Simulation summary

Compound; Space group; Method; Formation energy [eV/atom]
ordered RuGe0.5Si0.5; P4/mmm, #123; DFT (r2SCAN); -0.41